r²SCAN run on Sr3HgPtO6 (space group R-3c) finished: number of electrons in occupied 5d states per Hg atom = 9.9, barycentre of the filled part of the Hg 5d band referenced to the valence band edge Ev = -6.07 eV, number of electrons in occupied 5d states per Pt atom = 7.6, barycentre of the filled part of the Pt 5d band referenced to the valence band edge Ev = -3.84 eV, number of electrons in occupied 2p states per O atom = 5.1, barycentre of the filled part of the O 2p band referenced to the valence band edge Ev = -2.78 eV
r²SCAN run on MgIn12Sn6 (space group No. 148) finished: distance between nearest indium atoms = 3.05 angstrom, shortest Mg–Sn bond length = 3.07 angstrom